Computed values

## ZrTiCo₂Ge₂ (Cm)
optB88-vdW results
remark: doubtful: it includes the strain energy of another functional's geometry
enthalpy of mixing ΔH_mix from the P63mc end members TiCoGe and ZrCoGe: 0.143 meV atom⁻¹